Computed values

| compound | space group | case | method | remark | γ_surf [J m-2] |
|---|---|---|---|---|---|
| B20 MnSi | - | (001) surface plane, 6.7 Å thick | PET-OMat-S (machine-learned potential) | - | 2.06 |
| BrEu2H3 | P-3m1 | (11-20) surface plane, 5.9 Å thick | GGA-PBEsol | - | 0.66 |
| In2Se | P-3m1 | (10-11) surface plane, 8.9 Å thick | HSE | doubtful: it includes the strain energy of another functional's geometry | 0.27 |
| BiGa2In6 | C2/m | (010) surface plane, 7.0 Å thick | HSE | doubtful: it includes the strain energy of another functional's geometry | 0.33 |